Computed values

[r2SCAN+rVV10] MFM capacitor at V = 0 (film: Pca21 Hf₀.₅Zr₀.₅O₂ (001), both electrodes: Ir (110)), 8 cation planes thick, ordered alloy, fcc Ir strained to fit the film, abrupt single-domain model, polarization counted from cubic fluorite, polarized from bottom to top, with one O vacancy in the outermost layer at the top interface, one per 79 Å², neutral cell (remark: not checked against measurements): number of electrons that the defect gives the bottom electrode's own atoms (Bader) = 0.00, number of electrons that the defect gives the top electrode's own atoms (Bader) = 0.91
[r2SCAN+rVV10] MFM capacitor at V = 0 (film: Pca21 Hf₀.₅Zr₀.₅O₂ (001), both electrodes: W (110)), 8 cation planes thick, ordered alloy, bcc W strained to fit the film, abrupt single-domain model, polarization counted from cubic fluorite, polarized from bottom to top, with one O moved from the film's outermost layer into the electrode at the bottom interface, one per 79 Å², neutral cell (remark: not checked against measurements; the moved atom left the layer that it was put in): number of electrons that the defect gives the bottom electrode's own atoms (Bader) = -0.01, number of electrons that the defect gives the top electrode's own atoms (Bader) = -0.06, Bader charge of the moved O = -1.13 e, depth of the moved O past the electrode's first metal plane = 0.27 Å
[r2SCAN+rVV10] Pca2_1 Hf₀.₅Zr₀.₅O₂(001) ferroelectric capacitor with Si-terminated WSi₂(001) electrodes under short-circuit boundary conditions, 8 cation planes thick, ordered alloy, tetragonal WSi2 strained to fit the film, abrupt single-domain model, polarization counted from cubic fluorite, polarized from bottom to top, with one O moved from the film's outermost layer into the electrode at the top interface, one per 53 Å², neutral cell (remark: not checked against measurements): number of electrons that the defect gives the bottom electrode's own atoms (Bader) = 0.07, number of electrons that the defect gives the top electrode's own atoms (Bader) = -1.12, Bader charge of the moved O = -1.65 e, depth of the moved O past the electrode's first metal plane = 2.56 Å